At the r²SCAN+SOC level, WCuAl (P3112) shows a computed band-gap energy of 0.00 eV. According to HSE06, the (10-10) face of Ca4Mg3 (R-3) (d_slab = 8.6 Å) has a computed band-gap energy of 0.00 eV. At the HSE06 level, a sheet of ScGeBiTe4 (R3m) (1 layer) shows a computed band-gap energy of 1.27 eV. At the HSE06 level, a (010) film of HCdOF (around 11 Å in thickness, indices relative to the ordered structure's axes) shows a computed band-gap energy of 3.85 eV.